DFT (r2SCAN) run on interstitial H in loosely packed, low-density amorphous InGaZnO4 (5.24 g/cm³), charge -1, with H bonded to Ga at 1.58 Å, and 2.30 Å from the nearest O (remark: a learned potential made the glass; this method's wavenumbers just missed their lab check) finished: top harmonic frequency among the H vibrations = 1835 cm^-1, Bader atomic charge of H = -0.43 e